At the r²SCAN level, Mn3CdO4 [#166] shows a formation energy of -1.7 eV per atom.
According to rev-vdW-DF2, orthorhombic SiP has a formation energy of -0.1 eV per atom. In the lab, SiP (Cmc21) shows a formation enthalpy of -62 kJ/mol (298 K, relative to white phosphorus).
According to GGA-PBEsol, Lu2Pt3PdGa2 [#156] has a formation energy of -1.0 eV per atom.
According to rSCAN, W6PtNi [#123] (remark: doubtful: it includes the strain energy of another functional's geometry) has a formation energy of 0.1 eV per atom.